Q: What does r2SCAN+rVV10 give for monoclinic ReMo2S3Se2Te (space group Cm) (remark: doubtful: the cell and its end members may not have kept one structure)?
A: The energy of mixing from Mo3S3Se2Te and Re3S3Se2Te in the Cm structure is 30.50 meV/atom.